Computed values

When tetragonal Ba2Zn3Sn4Ge (P-4m2) is calculated with DFT-r2SCAN (remark: metallic, and in good metals electrons carry most of the heat), the B/G ratio is 2.10, the longitudinal acoustic velocity is 3.55 km s⁻¹, the transverse sound velocity is 1.92 km s⁻¹, the average sound speed v_avg is 2.14 km s⁻¹, the Debye temperature is 214 K and the minimum phonon thermal conductivity is 0.47 W/m·K.
We ran DFT-r2SCAN on orthorhombic Co3Ni13 (Amm2) (remark: metallic, and in good metals electrons carry most of the heat) and found that its B/G ratio is 2.55, its longitudinal acoustic velocity is 6.02 km s⁻¹, its transverse sound velocity is 3.06 km s⁻¹, its average sound speed v_avg is 3.43 km s⁻¹, its Debye temperature is 465 K and its minimum phonon thermal conductivity is 1.4 W/m·K.